Simulation summary

gaseous Co(allyl), name: (allyl)cobalt by ωB97M-V//ωB97X-D3(BJ) (remark: a ground state's spin is unsure) => Co 4s contribution to the orbital occupied by the extra electron at the optimized anion geometry 68 %, C 2p contribution to the orbital occupied by the extra electron at the optimized anion geometry 5 %, fraction of the excess-electron orbital not spanned by the occupied free-atom shells at the anion equilibrium geometry 23 %, RMS radius of the excess-electron orbital in the relaxed anion 2.4 Å
acid hydrolysis of the Ta–O bond in the Ta2O5 cluster model TaO(OH)2-OTaO(OH)2 by aqueous H3O⁺, no further explicit waters, etchant at 1 mol/L, hydrolysis by LC-ωPBE-D3(BJ)/SMD//B3LYP-D4 (remark: this method missed its lab check; includes the metal's uptake of water; the metal may hold too few waters; with so few waters the separated reactants lie too high, so the etchant seems too reactive; forms with a further bridge, which can be much lower, were left out) => Gibbs free energy of the reactant complex relative to the separated reactants at 25 °C -71.8 kJ mol⁻¹, ΔGTS relative to the free reactants for Ta–O bond scission at 25 °C -11.0 kJ mol⁻¹, ΔG(separated reactants → product complex) at 25 °C -19.7 kJ mol⁻¹
cobalt disilicide (space group Fm-3m), point defect Co_{i}, most stable open-site configuration found, dumbbells excluded by r2SCAN meta-GGA => defect relaxation volume (96-site supercell) 2.8 Å^3, Bader charge of the Co interstitial -0.16 e
a-Al2O3-coated a-InGaZnO4, O atom (bonded to 1 Ga at 1.78 Å and 2 Zn at 1.95 to 1.96 Å; 4.0 Å from the defect's centre; 1.3 Å into the amorphous InGaZnO4 from the interface) at an O vacancy with added N (charge +2; spin moment 1 μB; 2.6 Å into the amorphous InGaZnO4 from the interface) in a stack by PBEsol ΔSCF on HSE06 geometries (remark: atoms' shifts narrowly missed their lab check; one small model of the interface; includes a wider rearrangement of the stack; atoms move off their sites) => initial-state O 1s binding energy shift relative to the same atom in the defect-free structure 0.91 eV, final-state (screening) contribution to the O 1s binding energy shift relative to the same atom in the defect-free structure 0.15 eV